{"compound": "YTi2N3", "space_group": "I4/mmm", "system": "at 4.5 GPa", "method": "rMS-RPBEl", "average volume per atom [A^3/atom]": 11.2}